monoclinic AgKRbSb (P2$_{1}$/m)
functional: r2SCAN+rVV10 shifted to the HSE06 gap
calculated onset–gap separation (E$_{onset}$ − E$_{gap}$): 0.50 eV
direct absorption edge (α = 10 μm⁻¹): 2.40 eV
absorption coefficient at 589 nm from direct transitions: 0.52 per μm
ideal solar conversion efficiency of a 0.5 micron thick PV cell without phonon-assisted absorption: 17.0 %

triclinic IrNa$_{4}$O$_{5}$ (P$\bar{1}$)
functional: r2SCAN shifted to the HSE06 gap
calculated onset–gap separation (E$_{onset}$ − E$_{gap}$): 0.03 eV
direct absorption edge (α = 10 μm⁻¹): 2.32 eV
absorption coefficient at 589 nm from direct transitions: 0.00 per μm
ideal solar conversion efficiency of a 0.5 micron thick PV cell without phonon-assisted absorption: 17.0 %

orthorhombic NpAgBaSe$_{3}$ (Cmcm)
functional: r2SCAN+rVV10 shifted to the HSE06 gap
calculated onset–gap separation (E$_{onset}$ − E$_{gap}$): 0.34 eV
direct absorption edge (α = 10 μm⁻¹): 2.56 eV
absorption coefficient at 589 nm from direct transitions: 5.4 per μm
ideal solar conversion efficiency of a 0.5 micron thick PV cell without phonon-assisted absorption: 23.3 %

orthorhombic LaCa$_{3}$P$_{2}$N (Immm)
functional: r2SCAN shifted to the HSE06 gap
calculated onset–gap separation (E$_{onset}$ − E$_{gap}$): 0.75 eV
direct absorption edge (α = 10 μm⁻¹): 2.62 eV
absorption coefficient at 589 nm from direct transitions: 0.89 per μm
ideal solar conversion efficiency of a 0.5 micron thick PV cell without phonon-assisted absorption: 16.2 %

Ag2PdRuF8 (P-1)
functional: r2SCAN shifted to the HSE06 gap
calculated onset–gap separation (E$_{onset}$ − E$_{gap}$): 0.01 eV
direct absorption edge (α = 10 μm⁻¹): 2.83 eV
absorption coefficient at 589 nm from direct transitions: 0.00 per μm
ideal solar conversion efficiency of a 0.5 micron thick PV cell without phonon-assisted absorption: 17.7 %

CsLiPm2S4 (Cmcm)
functional: r2SCAN+rVV10 shifted to the HSE06 gap
remark: 4f levels left out
calculated onset–gap separation (E$_{onset}$ − E$_{gap}$): 0.44 eV
direct absorption edge (α = 10 μm⁻¹): 3.55 eV
absorption coefficient at 589 nm from direct transitions: 0.00 per μm
ideal solar conversion efficiency of a 0.5 micron thick PV cell without phonon-assisted absorption: 3.3 %

LaBeTiN3 (P21/m)
functional: r2SCAN shifted to the HSE06 gap
calculated onset–gap separation (E$_{onset}$ − E$_{gap}$): 0.22 eV
direct absorption edge (α = 10 μm⁻¹): 2.04 eV
absorption coefficient at 589 nm from direct transitions: 11 per μm
ideal solar conversion efficiency of a 0.5 micron thick PV cell without phonon-assisted absorption: 26.4 %

rhombohedral GaAuO$_{2}$ (R$\bar{3}$m)
functional: r2SCAN shifted to the HSE06 gap
calculated onset–gap separation (E$_{onset}$ − E$_{gap}$): 2.19 eV
direct absorption edge (α = 10 μm⁻¹): 3.27 eV
absorption coefficient at 589 nm from direct transitions: 0.00 per μm
ideal solar conversion efficiency of a 0.5 micron thick PV cell without phonon-assisted absorption: 0.6 %

monoclinic NpBa$_{2}$Na$_{3}$S$_{6}$ (C2/m)
functional: r2SCAN+rVV10 shifted to the HSE06 gap
calculated onset–gap separation (E$_{onset}$ − E$_{gap}$): 0.38 eV
direct absorption edge (α = 10 μm⁻¹): 2.69 eV
absorption coefficient at 589 nm from direct transitions: 0.23 per μm
ideal solar conversion efficiency of a 0.5 micron thick PV cell without phonon-assisted absorption: 16.4 %

triclinic Np$_{3}$RhRb$_{2}$O$_{12}$ (P$\bar{1}$)
functional: r2SCAN shifted to the HSE06 gap
calculated onset–gap separation (E$_{onset}$ − E$_{gap}$): 0.11 eV
direct absorption edge (α = 10 μm⁻¹): 2.78 eV
absorption coefficient at 589 nm from direct transitions: 0.45 per μm
ideal solar conversion efficiency of a 0.5 micron thick PV cell without phonon-assisted absorption: 22.8 %

orthorhombic CuSe$_{3}$Br (Pmna)
functional: r2SCAN shifted to the HSE06 gap
calculated onset–gap separation (E$_{onset}$ − E$_{gap}$): 0.45 eV
direct absorption edge (α = 10 μm⁻¹): 2.64 eV
absorption coefficient at 589 nm from direct transitions: 0.00 per μm
ideal solar conversion efficiency of a 0.5 micron thick PV cell without phonon-assisted absorption: 12.5 %

AgNbO3 (Cmcm)
functional: r2SCAN shifted to the HSE06 gap
calculated onset–gap separation (E$_{onset}$ − E$_{gap}$): 0.05 eV
direct absorption edge (α = 10 μm⁻¹): 2.81 eV
absorption coefficient at 589 nm from direct transitions: 0.00 per μm
ideal solar conversion efficiency of a 0.5 micron thick PV cell without phonon-assisted absorption: 12.7 %

trigonal AmSc$_{2}$Ba$_{3}$O$_{9}$ (P$\bar{3}$m1)
functional: r2SCAN shifted to the HSE06 gap
calculated onset–gap separation (E$_{onset}$ − E$_{gap}$): 0.27 eV
direct absorption edge (α = 10 μm⁻¹): 2.61 eV
absorption coefficient at 589 nm from direct transitions: 3.3 per μm
ideal solar conversion efficiency of a 0.5 micron thick PV cell without phonon-assisted absorption: 22.3 %

monoclinic Bi$_{3}$Co$_{3}$Nb$_{2}$Mg (Cc)
functional: r2SCAN shifted to the HSE06 gap
calculated onset–gap separation (E$_{onset}$ − E$_{gap}$): 0.19 eV
direct absorption edge (α = 10 μm⁻¹): 1.80 eV
absorption coefficient at 589 nm from direct transitions: 43 per μm
ideal solar conversion efficiency of a 0.5 micron thick PV cell without phonon-assisted absorption: 27.1 %

tetragonal Sn$_{4}$Au$_{4}$Zr$_{2}$Hf (I$\bar{4}$2m)
functional: r2SCAN shifted to the HSE06 gap
calculated onset–gap separation (E$_{onset}$ − E$_{gap}$): 0.63 eV
direct absorption edge (α = 10 μm⁻¹): 1.51 eV
absorption coefficient at 589 nm from direct transitions: 66 per μm
ideal solar conversion efficiency of a 0.5 micron thick PV cell without phonon-assisted absorption: 10.1 %

monoclinic NbTeSeI$_{2}$ (C2/m)
functional: r2SCAN+rVV10 shifted to the HSE06 gap
calculated onset–gap separation (E$_{onset}$ − E$_{gap}$): 0.37 eV
direct absorption edge (α = 10 μm⁻¹): 2.58 eV
absorption coefficient at 589 nm from direct transitions: 5.7 per μm
ideal solar conversion efficiency of a 0.5 micron thick PV cell without phonon-assisted absorption: 21.0 %

orthorhombic Sb$_{3}$O$_{7}$F (Cmmm)
functional: r2SCAN shifted to the HSE06 gap
calculated onset–gap separation (E$_{onset}$ − E$_{gap}$): 0.75 eV
direct absorption edge (α = 10 μm⁻¹): 4.76 eV
absorption coefficient at 589 nm from direct transitions: 3.3 per μm
ideal solar conversion efficiency of a 0.5 micron thick PV cell without phonon-assisted absorption: 12.9 %

rhombohedral AcCaAsTe (R3m)
functional: r2SCAN+rVV10 shifted to the HSE06 gap
calculated onset–gap separation (E$_{onset}$ − E$_{gap}$): 0.55 eV
direct absorption edge (α = 10 μm⁻¹): 2.16 eV
absorption coefficient at 589 nm from direct transitions: 7.2 per μm
ideal solar conversion efficiency of a 0.5 micron thick PV cell without phonon-assisted absorption: 14.9 %

monoclinic Pa$_{2}$LiCs$_{3}$Se$_{6}$ (C2/m)
functional: r2SCAN+rVV10 shifted to the HSE06 gap
calculated onset–gap separation (E$_{onset}$ − E$_{gap}$): 0.07 eV
direct absorption edge (α = 10 μm⁻¹): 4.28 eV
absorption coefficient at 589 nm from direct transitions: 0.00 per μm
ideal solar conversion efficiency of a 0.5 micron thick PV cell without phonon-assisted absorption: 12.1 %

tetragonal HgAg$_{2}$I$_{4}$ (P$\bar{4}$2m)
functional: r2SCAN+rVV10 shifted to the HSE06 gap
calculated onset–gap separation (E$_{onset}$ − E$_{gap}$): 0.02 eV
direct absorption edge (α = 10 μm⁻¹): 2.93 eV
absorption coefficient at 589 nm from direct transitions: 2.1 per μm
ideal solar conversion efficiency of a 0.5 micron thick PV cell without phonon-assisted absorption: 21.1 %

tetragonal Ga$_{4}$InCuSe$_{8}$ (P$\bar{4}$2m)
functional: r2SCAN+rVV10 shifted to the HSE06 gap
calculated onset–gap separation (E$_{onset}$ − E$_{gap}$): 0.14 eV
direct absorption edge (α = 10 μm⁻¹): 2.62 eV
absorption coefficient at 589 nm from direct transitions: 4.5 per μm
ideal solar conversion efficiency of a 0.5 micron thick PV cell without phonon-assisted absorption: 27.1 %

trigonal InFeAg$_{2}$O$_{4}$ (P$\bar{3}$m1)
functional: r2SCAN+U shifted to the HSE06 gap
calculated onset–gap separation (E$_{onset}$ − E$_{gap}$): 0.75 eV
direct absorption edge (α = 10 μm⁻¹): 3.55 eV
absorption coefficient at 589 nm from direct transitions: 0.00 per μm
ideal solar conversion efficiency of a 0.5 micron thick PV cell without phonon-assisted absorption: 6.9 %

orthorhombic ReBa$_{2}$H$_{7}$ (Fmm2)
functional: r2SCAN shifted to the HSE06 gap
calculated onset–gap separation (E$_{onset}$ − E$_{gap}$): 0.23 eV
direct absorption edge (α = 10 μm⁻¹): 3.07 eV
absorption coefficient at 589 nm from direct transitions: 0.00 per μm
ideal solar conversion efficiency of a 0.5 micron thick PV cell without phonon-assisted absorption: 8.9 %

monoclinic ZnAgF$_{5}$ (C2/c)
functional: r2SCAN shifted to the HSE06 gap
calculated onset–gap separation (E$_{onset}$ − E$_{gap}$): 0.38 eV
direct absorption edge (α = 10 μm⁻¹): 1.99 eV
absorption coefficient at 589 nm from direct transitions: 12 per μm
ideal solar conversion efficiency of a 0.5 micron thick PV cell without phonon-assisted absorption: 19.3 %